Computed values

Q: What does r2SCAN give for Ta3Cr5 [Cmmm] (+3% [010] uniaxial strain)?
A: The longest center-to-vertex distance in the Cr coordination polyhedron is 3.140 angstrom and the ⟨ε⊥⟩ is -1.019 %.

Q: What does r2SCAN give for Y2FeMoCSi2 [Cm]?
A: The DOS within ~0.2 eV of EF is 0.601 states/eV per atom.